[SCAN+rVV10] Ti3Co2Cu3 in P-62m, (10-10) surface, 16.8 Å film: calculated bandgap energy = 0.00 eV
[HSE] Sr₄Ca₃Zn₂ in C2/m, #12, (010)-oriented surface, film thickness 6.3 Å (remark: doubtful: it includes the strain energy of another functional's geometry): surface formation energy = 0.46 J/m²